Computed values

Q: What does r2SCAN give for HfCoBC (space group P4/nmm)?
A: The centre of gravity of the occupied C 2p states with respect to the Fermi energy is -4.12 eV.

Task: estimate the r²SCAN+rVV10 result for La8AsTe4S3 (space group R-3m).
Answer: centre of gravity of the occupied As 4p states with respect to the Fermi energy -2.77 eV, number of electrons in occupied 5s states per Te atom 1.6, centre of gravity of the occupied Te 5s states with respect to the Fermi energy -11.94 eV, number of electrons in occupied 5p states per Te atom 4.4, centre of gravity of the occupied Te 5p states with respect to the Fermi energy -3.63 eV and number of electrons in occupied 3p states per S atom 4.5